[r2SCAN+rVV10] orthorhombic HfO2 (Pbcn, nonpolar) doped with 3.12 cation% V and 1.56 anion% N, no applied stress, one SQS realization with cell contents Hf31VO63N: V per cation = 36.20 Å3
[r2SCAN+rVV10] wurtzite AlN co-doped with Mg (16.7% of cation sites) and Zr (16.7% of cation sites), (0001)-oriented film at 0% biaxial strain, single Al32Mg8Zr8N48 special quasirandom structure (remark: this method missed its lab check): high-frequency relative permittivity ε∞ perpendicular to c = 4.93, high-frequency dielectric constant parallel to the c axis = 5.15
[r2SCAN] cubic CoSi2 (space group Fm-3m), freestanding 3.07 nm thick membrane with (111) surface orientation, made, 30-atomic-layer slab, both surfaces Si-terminated, unrelaxed spacing of 0.77 Å to the subsurface Co layer, T = 300 K, transport along [1-21] (remark: not checked against measurements): G_ball/W = 30.1 G₀/nm, ballistic conductance normalised to cross-sectional area = 0.761 ×10¹⁵ S/m², ratio of ballistic conductance per cross-sectional area to that of the bulk = 0.938, conductivity relative to bulk at the same constant relaxation time = 0.784
[BEEF-vdW on rescaled rev-vdW-DF2 geometries] F in place of one Co atom in the top plane of the ferromagnetic Co(0001) surface, F does not stay on-site when relaxed (remark: the same calculation in rev-vdW-DF2 missed its lab check on pure metals): energy to replace cobalt with fluorine, using ferromagnetic solid cobalt and gas-phase HF minus ½ H2 as reservoirs = 0.36 eV, segregation energy relative to the equivalent site 4.0 Å below the surface (negative if this site is favored) = -2.80 eV
[ωB97M-V/C-PCM//B3LYP-D4] Si–O bond scission in Si(CH3)2(OH)-OSi(OH)3, a molecular model of low-k organosilicate glass, via acidic hydrolysis with H3O⁺ in water, associative pathway, 3 additional explicit waters, etchant concentration 1 mol/L (remark: this method missed its lab check; probably too high, as the hydronium must stay beside the bond): Gibbs free energy of the reactant complex relative to the separated reactants at 25 °C = 19.4 kJ mol⁻¹, G_rel of the intermediate (adduct, 25 °C, separated reactants as reference) = 84.4 kJ mol⁻¹, Gibbs free energy of TS2 (Si–O bond cleavage) relative to the separated reactants at 25 °C = 93.4 kJ mol⁻¹, free energy of the product complex with respect to the isolated reactants at 25 °C = 58.2 kJ mol⁻¹
[HSE06] water impurity in amorphous InGaZnO4 (one extra H2O, in molecular form or as two OH groups), at a site beside a void where it rests at charge 0 as two hydroxyls, with O bonded to Ga at 1.83 Å, Zn at 1.92 Å, and O bonded to Ga at 1.91 Å, In at 2.11 Å, Fermi level at the conduction band minimum, against water vapour (remark: a learned potential made the glass; not checked against measurements, and a related check on crystals missed; without dispersion; one site in one model; includes a lasting rearrangement of the glass): energy of formation for charge state 0 = -1.31 eV
[HSE06] polar Pca2₁ phase of HfO2 with 3.12 cat.% Al and 3.12 cat.% Ta, zero external stress, one Hf30AlTaO64 SQS supercell, one domain, index 1 for the long axis and 3 for the polar axis, pointing along P relative to fluorite (remark: not checked against measurements): C44 = 95 GPa, C55 = 84 GPa, C66 = 127 GPa
[CCSD(T)//ωB97X-D3(BJ)] vapor-phase SiF2 insertion into a bond of SiH2Cl2 producing SiHCl2SiHF2: enthalpy change of the reaction at 298 K = -113.0 kJ mol⁻¹
[optB88-vdW//r2SCAN+rVV10] bare tungsten(110), reaction SiMe(NMe2)3 → SiMe(NMe2)2* + NMe2* (SiMe(NMe2)3 = tris(dimethylamino)(methyl)silane), surface cell area 1.13 nm² (remark: r2SCAN+rVV10 missed its lab check on barriers): ETS − EIS, with the adsorbed state as initial state (IS) = 0.11 eV, ETS − E(separated reactants) = -1.43 eV
[HISS] an O vacancy near the interface of amorphous Al2O3 on amorphous SiO2, 2.1 Å into the amorphous Al2O3 from interface 2, at a site bonded to 3 Al, Fermi level at the VBM of amorphous Al2O3, against O2 molecules (remark: one site in one model; includes a wider rearrangement of the stack; not checked against measurements): formation energy for a defect charge of +1 = 2.68 eV
[r2SCAN+rVV10] 4H-SiC(0001), with one H on each top Si atom, after adsorbing 4.1 HF per nm², 0.98 nm² supercell (remark: a rebuilt layer, which a real surface needn't reach; from a provisional projection; on the hexagonally stacked one of this polytype's two terraces): bond-averaged F-Si ICOHP for added F atoms with Si coordination number 1 = -8.84 eV, mean F-Si bond order (ICOBI) for added F bonded to 1 Si = 0.67
[r2SCAN on HSE06 geometries] diamond cubic Si, Zn-F pair (Zn_Si–F_i), charge +1, spin 1, about Cs symmetry, nucleus: Si with 4 Si at 2.34 to 2.36 Å, 5.76 Å from the atom with the most spin (remark: the ground state is unsure; not fully relaxed; sensitive to the k-mesh): integrated spin magnetization in the atom's Voronoi volume = 0.013 electrons
[r2SCAN+rVV10] single Pd adatom on suspended single-layer 1H-MoS2 containing one S vacancy in its upper face, at 2% biaxial tension, at the energy maximum along the penetration reaction coordinate: height above the mid-plane of the sheet = -1.22 Å, q_Bader(Pd) = -0.05 e, Hirshfeld magnetic moment of Pd = 0.07 μ_B, total spin moment M_tot = 0 μ_B, shortest palladium–sulfur distance = 2.22 Å, shortest palladium–molybdenum distance = 2.43 Å
[LDA] wurtzite-structure GaN alloyed with Sc at 16.7% cation-site occupancy, Sc atoms filling entire columns along c, Ga40Sc8N48 periodic cell, no epitaxial constraint, relaxed lattice, free of domain walls (remark: the same calculation in r2SCAN+rVV10 missed its lab check): piezoelectric charge coefficient (d33) = 5.7 pm/V, piezoelectric charge coefficient (d31) = -2.5 pm/V, piezoelectric charge coefficient (d15) = -3.7 pm/V, d33,f (clamped film, along c) = 3.87 pm/V
[transition-state theory on rev-vdW-DF2//r2SCAN+rVV10] amorphous SiO2 with 4.1 OH per nm², GeCl4 adsorbed, 1.45 nm² cell, gas at 10 Pa (remark: not checked against measurements; one patch of a glass that a learned potential made; the reference surface relaxed to a lower form; the slab has a lower form): log₁₀ of the equilibrium fractional surface coverage of the undissociated molecule at 250 °C, reactions excluded = -7.4
[harmonic transition-state theory on r2SCAN+rVV10//rev-vdW-DF2] the reaction CNH* → CN* + H* on Si-terminated MnP-type RhSi(011) (axes b < a < c) (remark: the same calculation in rev-vdW-DF2 missed its lab check on barriers): log10 kf(200 °C) in s⁻¹ = 6.5, log10 kf(300 °C) in s⁻¹ = 7.8, log10 kf(400 °C) in s⁻¹ = 8.8, lg(k_rev/s⁻¹) at 300 °C, site-normalised, unit coverages = 3.9
[RPBE//r2SCAN+rVV10] bare copper(111), reaction C5HF6O2* + H2O → Hhfac + OH* at a full inhibitor layer of hexafluoroacetylacetone (enol) (bound by Hhfac → C5HO2F6* + ½ H2; 2.7 per nm²), surface cell area 1.48 nm² (remark: r2SCAN+rVV10 missed its lab check on layers' densities and losses; includes a rearrangement of the surface): ETS − EIS, with the adsorbed state as initial state (IS) = 1.52 eV
[harmonic transition-state theory on RPBE//rev-vdW-DF2] reaction Ru(dmpd)2* + H* → Ru(dmpd)* + Hdmpd* on Ru(0001), Hdmpd: 2,4-dimethyl-1,3-pentadiene, dmpd: 2,4-dimethylpentadienyl (remark: the saddle is only one stage's, and another may be higher; DFT didn't follow the whole path): base-10 logarithm of the per-site forward rate constant in s⁻¹ at 200 °C and unit coverages = 0.6, base-10 logarithm of the per-site forward rate constant in s⁻¹ at 300 °C and unit coverages = 2.9, base-10 logarithm of the per-site forward rate constant in s⁻¹ at 400 °C and unit coverages = 4.4, lg(k_rev/s⁻¹) at 300 °C, site-normalised, unit coverages = -11.7
[DD-PBE0 on HSE06 geometries] Si2N2O (space group Cmc21), Fe on Si's site, charge 0, spin 2, about C1 symmetry: sum of Fe atomic spin populations = 3.69 electrons, sum of N atomic spin populations = 0.07 electrons, sum of O atomic spin populations = 0.15 electrons, sum of Si atomic spin populations = 0.08 electrons
[CCSD(T)//PBE0-D3(BJ)] gas-phase reaction SiH3Br → SiHBr + H2 (remark: the same calculation in ωB97M-V missed its lab check on main-group barriers): enthalpy of activation at 298 K for a single step = 259.2 kJ mol⁻¹
[HSE06 ΔSCF] Al0.25Ga0.75N coherently grown on (0001)-oriented GaN, Ga atom (bonded to 4 N at 1.95 to 1.96 Å; 3.4 Å from the defect's centre; 4.2 Å into the Al0.25Ga0.75N from the interface at the Ga face (0001) of GaN) at interstitial H (charge +1; 5.4 Å into the Al0.25Ga0.75N from the interface at the Ga face (0001) of GaN) in a stack (remark: atoms' shifts narrowly missed their lab check; one small model of the interface; the alloy is an ordered stand-in): Ga 2p core-level shift (CLS) referenced to the same atom in the defect-free cell = 0.36 eV
[HSE06-D3//r2SCAN+rVV10] SF6 adsorbed on hydroxylated wurtzite ZnO(10-10), with 3.0 terminal OH, 3.0 bridging OH and 3.0 H2O per nm², coverage 0.75 per nm², intact (remark: not checked against measurements): adsorption energy, defined as E(adsorbate/surface) − E(surface) − E(free adsorbate) = -0.27 eV
[harmonic transition-state theory on r2SCAN+rVV10//rev-vdW-DF2] CH2* → CH* + H* on Ir(111) precovered with 5.8 I/nm², supercell area of 1.03 nm² (remark: the same calculation in rev-vdW-DF2 missed its lab check on clean surfaces' barriers; the saddle is mainly another motion than the bond's breaking): lg(k_rev/s⁻¹) at 300 °C, site-normalised, unit coverages = 4.9
[HSE06-D3(BJ)//r2SCAN+rVV10] OH-terminated a-WO3 (4.1 OH/nm²) as a model for tungsten native oxide, reaction RuCp2 → Ru(C5H5)* + C5H5* (RuCp2 = bis(cyclopentadienyl)ruthenium), surface cell area 1.46 nm² (remark: r2SCAN+rVV10 missed its lab check on barriers; from a constrained structure, not a true saddle; one patch of a glass that a learned potential made): ETS − EIS, with the adsorbed state as initial state (IS) = 3.70 eV, ETS − E(separated reactants) = 2.80 eV
[PBEsol] otherwise H-covered Ge(110), band of the bend of H bonded to Ge and Si (the higher in wavenumber of 2 such; one mode per cell) at the reacting site after the step SiH3* → SiH* + H2(g) (at two bonded surface atoms (Ge-SiH3 and Ge-H)), 1.4 nm² cell (remark: not checked against measurements; the product may have lower forms): per-cell infrared absorption intensity for light polarized normal to the surface = 0.1 km/mol
[r2SCAN+rVV10] organosilicate glass (SiCOH) with 25% of its bridges as Si-CH2-Si (Si32C16O48H32 model), one CO molecule, at one cell's bottleneck, in a ring of 12 Si, 3 C and 9 O atoms, centred 1.73 Å from the nearest atom of the undisturbed glass, closest contact C to H 2.29 Å, at the transition state (remark: the glass is a bond-switching model): harmonic vibrational frequency of the guest's highest mode with the glass atoms frozen = 2170 1/cm, 2nd highest harmonic frequency of the guest (host atoms fixed) = 200 1/cm, 3rd highest harmonic frequency from the guest-only partial Hessian = 180 1/cm, 4th highest harmonic frequency of the guest (host atoms fixed) = 90 1/cm, 5th highest harmonic frequency of the guest (host atoms fixed) = 80 1/cm
[ωB97X-D3(BJ)] gaseous GaCl2(OSiH3)⁻, doublet, anion of: dichloro(siloxo)gallium: highest chlorine atomic spin population (Hirshfeld) = 0.11, Hirshfeld spin population on the siloxo ligand = 0.08
[r2SCAN-D4//ωB97X-D3(BJ)] gaseous BMeI, name: iodo(methyl)boron (remark: not checked against measurements): first vertical ionization energy = 7.78 eV, EA (vertical) = 0.35 eV, EA_ad = 0.77 eV, vertical detachment energy of the anion = 1.51 eV
[PBEsol (partly with r2SCAN force constants) + T-matrix and Boltzmann transport] wurtzite AlN (space group P63mc), Ga substitutional on Al, neutral defect, directionally averaged (remark: the same calculation in r2SCAN missed its lab check): lattice thermal conductivity (LTC) with 1 × 10^17 defects/cm^3 at room temperature = 312 W/m-K, kL (300 K, defect conc. 1e18 cm⁻³) = 308 W/m-K, lattice heat conductivity for 1 × 10¹⁹ defects per cubic centimeter at room temperature = 274 W/m-K, κL at room temperature with 1 × 10²⁰ defects/cm³ = 168 W/m-K, lattice thermal conductivity κL (300 K, 1e21 defects/cm³) = 64.6 W/m-K
[ωB97M-V/SMD//B3LYP-D4 with 12 explicit outer waters] the aqueous equilibrium [In(H2O)6]³⁺ + NO3⁻ ⇌ [In(NO3)(H2O)5]²⁺ + H2O, ligand, in any protonation state: nitrate (remark: this method missed its lab check; the method's mean absolute error on like measurements is 1.8 log units): log K for binding at 25 °C = -1.1, standard-state reaction Gibbs free energy (25 °C) = 6.4 kJ mol⁻¹
[RPBE//r2SCAN+rVV10] hydroxylated α-Al2O3(0001), with 15.3 bridging OH per nm², reaction O-AlEt2* + H2O → O-AlEt(OH)* + C2H6 (co-reactant's ligand exchange; following O-H* + AlEt3 → O-AlEt2* + C2H6; the grafted Al is bonded to one O and one OH of the surface), 1.37 nm² cell (remark: not checked against measurements): pre-reaction adsorption energy, negative when bound = -0.28 eV, reaction energy from separated reactants to separated products = -1.89 eV, reaction energy from separated reactants to adsorbed products, before desorption = -1.73 eV, desorption energy E_des (gaseous product) = -0.15 eV
[HSE06+rVV10 on r2SCAN+rVV10 geometries] Sb/1T-ZrS2 monolayer with one upper-face S monovacancy (one Sb atom, no substrate) (remark: the same calculation in r2SCAN+rVV10 missed its lab check; may not be converged): E_sheet + E_free atom − E_sheet+atom at the most stable site = 3.23 eV, ΔETS for atom permeation, referenced to the gas-phase atom = 0.50 eV, ΔE at the most stable site, relative to an adatom on the defect-free sheet = -2.84 eV, transition-state energy for passing through the sheet, relative to an adatom on the pristine sheet = 0.89 eV